DFT-PBEsol gives Sr2ZnO2I2 (space group C2/m, No. 12) a lowest optical phonon at the zone centre (negative if imaginary) of 53.22 cm⁻¹, a mean electronic relative permittivity of 4.491, a mean lattice thermal conductivity at 300 K of 1.675 W/(m K), a mean lattice thermal conductivity at 300 K with a single isotope of each element of 1.681 W/(m K) and a long-wavelength refractive index (mean over directions) of 2.119.